Calculated properties

| crystal | space group | case | method | surface energy per unit area [J/m^2] |
|---|---|---|---|---|
| scheelite-type ScVO4 (101) surface | I41/a, tetragonal | 8.8-Å-thick slab | DFT (PBEsol) | 0.8 |
| Zr4AgZn (101) surface | P4/mmm, tetragonal | 9.4-Å-thick slab | DFT (r2SCAN) | 1.9 |
| Hf2CN (100) surface | P4/nmm, tetragonal | 4.8-Å-thick slab | DFT (r2SCAN) | 3.7 |
| BaCaSi | Pnma | (100) surface, 16.9 Å film | MACE-MPA-0 (machine-learned potential) | 0.7 |